DFT results

Mg4IBr7 (space group No. 8)
functional: DFT-r2SCAN
mean distance between the magnesium site and the 6 closest atoms: 2.717 Å